Task: estimate the DFT-r2SCAN result for Si: silicon with 2 B added and 3 Si removed, in charge state −2, structure 5d238f.
Answer: energy from the start -0.25 eV